{"compound": "InOY₃", "space_group": "P6₃/mmc", "system": "neutral In monovacancy, supercell size: 30 atoms, reference: pure elements", "method": "r2SCAN+rVV10", "remark": "doubtful: it includes the strain energy of another functional's geometry", "formation enthalpy [eV]": 4.55}
{"compound": "Ca₂MgP₃Pt₇", "space_group": "I4̄m2", "system": "neutral Mg self-interstitial, supercell size: 26 atoms, reference: pure elements", "method": "r2SCAN+rVV10", "formation enthalpy [eV]": -0.05}
{"compound": "MgS₅SeZn₅", "space_group": "P3m1", "system": "neutral Se monovacancy, supercell size: 48 atoms, reference: pure elements", "method": "DFT (LDA)", "remark": "doubtful: it includes the strain energy of another functional's geometry", "formation enthalpy [eV]": 4.04}
{"compound": "ordered InSe₀.₅S₀.₅", "space_group": "P6₃mc", "system": "neutral Se monovacancy (site 1 of 2), supercell size: 48 atoms, reference: pure elements", "method": "DFT-r2SCAN", "remark": "doubtful: it includes the strain energy of another functional's geometry", "formation enthalpy [eV]": 2.33}
{"compound": "BiI₆Na₂Tl", "space_group": "R3", "system": "neutral I monovacancy (site 1 of 2), supercell size: 30 atoms, reference: pure elements", "method": "SevenNet-l3i5 (machine-learned potential)", "formation enthalpy [eV]": 1.34}
{"compound": "CsRbTe", "space_group": "P4/nmm", "system": "neutral Rb-on-Cs antisite defect, supercell size: 24 atoms, reference: pure elements", "method": "DFT-r2SCAN", "formation enthalpy [eV]": 0.08}
{"compound": "PdRu₃Si₃Zr₂", "space_group": "Amm2", "system": "neutral Ru monovacancy (site 2 of 2), supercell size: 36 atoms, reference: pure elements", "method": "DFT-PBEsol", "formation enthalpy [eV]": 1.61}
{"compound": "GaLaNi", "space_group": "P6₃/mmc", "system": "neutral Ni monovacancy, supercell size: 24 atoms, reference: pure elements", "method": "DFT-PBEsol", "formation enthalpy [eV]": 1.19}
{"compound": "Cu₃Ir₄O₁₂", "space_group": "Im3̄", "system": "neutral Ir self-interstitial, supercell size: 38 atoms, reference: pure elements", "method": "DFT-r2SCAN", "formation enthalpy [eV]": 3.13}
{"compound": "MoSe₈TaW₂", "space_group": "P6̄m2", "system": "neutral Se monovacancy (site 2 of 4), supercell size: 36 atoms, reference: pure elements", "method": "r2SCAN+rVV10", "formation enthalpy [eV]": 3.50}
{"compound": "NbSi₈W₃", "space_group": "P4/mmm", "system": "neutral Si monovacancy (site 4 of 4), supercell size: 48 atoms, reference: pure elements", "method": "DFT-r2SCAN", "formation enthalpy [eV]": 2.81}
{"compound": "C₂O₆RbTl", "space_group": "R3̄", "system": "neutral Tl self-interstitial, supercell size: 30 atoms, reference: pure elements", "method": "DFT-r2SCAN", "formation enthalpy [eV]": 1.11}
{"compound": "ordered GaP₀.₃₇₅As₀.₂₅Sb₀.₃₇₅", "space_group": "P3m1", "system": "neutral Sb-on-P antisite defect (site 3 of 3), supercell size: 48 atoms, reference: pure elements", "method": "DFT-r2SCAN", "formation enthalpy [eV]": 0.47}
{"compound": "Cd₆S₄Se₃Zn", "space_group": "R3m", "system": "neutral Cd monovacancy (site 4 of 6), supercell size: 42 atoms, reference: pure elements", "method": "DFT-PBEsol", "formation enthalpy [eV]": 3.86}
{"compound": "As₆Ga₃In₄P", "space_group": "P1", "system": "neutral As-on-Ga antisite defect (site 3 of 3), supercell size: 28 atoms, reference: pure elements", "method": "DFT-PBEsol", "formation enthalpy [eV]": 1.83}
{"compound": "Ag₂GePd₆", "space_group": "P6̄2m", "system": "neutral Ge-on-Ag antisite defect, supercell size: 27 atoms, reference: pure elements", "method": "PET-OMat-S (machine-learned potential)", "formation enthalpy [eV]": -1.39}
{"compound": "Ba₈IrSr₆", "space_group": "R3̄", "system": "neutral Sr monovacancy, supercell size: 30 atoms, reference: pure elements", "method": "DFT-PBEsol", "formation enthalpy [eV]": 0.97}
{"compound": "Ge₃SiSn₂", "space_group": "P1", "system": "neutral Si monovacancy (next to 2 Ge and 2 Sn), supercell size: 24 atoms, reference: pure elements", "method": "DFT-PBEsol", "remark": "doubtful", "formation enthalpy [eV]": 1.27}
{"compound": "Ge₄Ni₄Sc₃", "space_group": "Immm", "system": "neutral Ni-on-Ge antisite defect (9-fold site), supercell size: 33 atoms, reference: pure elements", "method": "DFT (LDA)", "remark": "doubtful: it includes the strain energy of another functional's geometry", "formation enthalpy [eV]": 1.77}
{"compound": "Mg8YZn4", "space_group": "C2/m", "system": "neutral Y vacancy, 52-atom cell, from the pure elements", "method": "r2SCAN+D3(BJ)", "formation enthalpy [eV]": 2.59}
{"compound": "AuCZr₂", "space_group": "P2₁/m", "system": "neutral C monovacancy, supercell size: 32 atoms, reference: pure elements", "method": "DFT-r2SCAN", "formation enthalpy [eV]": 2.56}
{"compound": "CInTiV", "space_group": "P3̄m1", "system": "neutral C monovacancy (next to 6 V), supercell size: 32 atoms, reference: pure elements", "method": "DFT-PBEsol", "formation enthalpy [eV]": 2.94}
{"compound": "CaNi8", "space_group": "I4/mmm", "system": "neutral Ni vacancy (next to 2 Ca and 10 Ni), 27-atom cell, Ca-rich", "method": "DFT-r2SCAN", "formation enthalpy [eV]": 0.76}
{"compound": "CdMg₄O₆Zn", "space_group": "Cm", "system": "neutral Cd self-interstitial, supercell size: 36 atoms, reference: pure elements", "method": "DFT-r2SCAN", "formation enthalpy [eV]": 4.31}